Computed values

(101) ZrS3 surface (P21/m), S termination above S and ZrS, from the bulk band edges by r2SCAN+rVV10 → ionization potential 6.08 eV
Ca6Sb2AsP (P21/c), C_As by r2SCAN+rVV10 with HSE06 band edges → unpaired electrons (charge +1) 2, unpaired electrons (charge 0) 1, unpaired electrons (charge -1) 0.00
BaGeF6 (R-3m), V_F by r2SCAN with HSE06 band edges → emission width at 300 K (hole capture at charge 0) 0.98 eV
(010) MnTiO4 surface (P21/c), 2 O termination above MnTi by r2SCAN+U → tensile surface stress averaged over directions 0.7 N/m
In6IrO12 (R-3), (0001) surface, ending in 3 O over 3 O and 3 In, from the bulk band edges by r2SCAN → ionization potential 6.59 eV
Ba2In2O5 (Ima2), Ba_In, 4b site (0.25, 0.56, 0.03) by r2SCAN with HSE06 band edges (remark: further charges may be stable) → unpaired electrons (charge 0) 1, unpaired electrons (charge -1) 0.00
Bi1.733Ga0.267Te3 (R-3m), random alloy by r2SCAN+rVV10 → formation energy -0.26 eV/atom
(001) YAlSi surface (Cmcm), a half layer of Al termination above YSi by r2SCAN → work function 3.99 eV
cubic BAs, C_As–H_i complex by HSE06 (remark: shallow levels aren't counted) → highest stable charge 0 e, lowest stable charge -1 e
(121) Y2AlSi2 surface (Immm), Y termination above Si by r2SCAN → tensile surface stress averaged over directions 1.2 N/m
alpha-quartz SiO2 (P3221), Pb_Si by r2SCAN with HSE06 band edges → zero phonon line (hole capture at charge -1) 4.62 eV, relaxation energy (hole capture at charge -1) 1.23 eV, mean phonon energy (hole capture at charge -1) 81 meV, lower bound on the Huang Rhys factor (hole capture at charge -1) 15.2, classical barrier to nonradiative capture (hole capture at charge -1) 2.32 eV, emission peak if radiative (hole capture at charge -1) 3.39 eV
4H-SiC, S_C–S_C complex by HSE06 (remark: S_C–S_C(+4) may not be converged) → binding energy (positive if they attract) (S_C(+2) + S_C(+2) → S_C–S_C(+4)) -1.84 eV